Simulation summary

## Zr6NiGa2 (P-62m, hexagonal), element: Zr, temperature: 1200, vacancies: 2
PET-OMat, by classical dynamics results
Arrhenius activation energy of zirconium diffusivity with 2% of zirconium sites unoccupied from MD simulations using a foundation potential: 1.10 eV

## dipotassium trimolybdate (C2/c, monoclinic)
G₀W₀@r2SCAN, before the exciton results
calculated G0W0 band gap without excitonic effects: 5.76 eV

## SmGaTe2 (R-3m)
HSE06+D3 results
ΔE_f: -1.1 eV/atom

## Rb2SnP2 (Ibam, orthorhombic)
HSE06 results
ΔE_f: -0.4 eV/atom

## Zr3BeO(010) slab (Cmcm, orthorhombic)
r²SCAN results
γ_surf: 1.6 J/m²

## Hf3Ni4As4 (Immm, orthorhombic)
r²SCAN results
volume per atom: 15 Å^3/atom

## SrCdO2 (Pnma, orthorhombic), carriers: electrons
HSE06 results
HSE06 electron effective mass along the lightest direction: 0.30 mₑ
maximum eigenvalue of the electron effective mass tensor at the HSE06 level: 0.33 mₑ
assured electron density-of-states effective mass (HSE06): 0.31 mₑ
HSE06 conduction-band complexity factor: 1
assured Fermi surface complexity factor for electrons from HSE06: 1
minimum same-k energy spacing from the lowest conduction band to the next near the conduction band minimum in HSE06: 1.49 eV

## Tl2HfTe3 (P2_1/m, monoclinic)
HSE06 results
calculated min. direct gap: 0.47 eV
calculated E_g (with SOC): 0.26 eV